Crystal & Symmetry & System & Functional & Traction (at a rigid opening of 0.25 Å) [GPa] & Traction (at a rigid opening of 0.45 Å) [GPa] & Traction (at a rigid opening of 0.65 Å) [GPa] & Traction (at a rigid opening of 0.9 Å) [GPa] & Traction (at a rigid opening of 1.4 Å) [GPa] & Traction (at a rigid opening of 2.2 Å) [GPa] \\
\hline
cubic Cu & Fm3̄m & (100) cleavage with Sc replacing Cu atoms at the fracture plane, 1 Sc per 4 primitive in-plane unit cells (planar density 3.92 × 10¹⁴ cm⁻²), electrically neutral cell, fracture plane between layers initially 1.79 Å apart & r²SCAN & 15.8 & 20.8 & 21.9 & 20.2 & 13.0 & 4.92 \\